We ran r2SCAN on YPd3In2 (space group P-3m1) and found that its reflectance (450 nm) is 33 %, its reflectance (550 nm) is 48 %, its reflectance (633 nm) is 59 % and its reflectance (650 nm) is 63 %.